Computed values

Q: What does r2SCAN meta-GGA give for ordered RuSb1.5P0.5 (Pm, monoclinic)?
A: The mean Ru Bader volume is 17.3 Å^3, the mean Sb Bader volume is 22.1 Å^3 and the mean P Bader volume is 17.8 Å^3.

Q: What does r2SCAN meta-GGA give for TiCu5Ga2 (P4/mmm)?
A: The reflectance at 450 nm is 53 %, the reflectance at 550 nm is 49 %, the reflectance at 633 nm is 47 % and the reflectance at 650 nm is 48 %.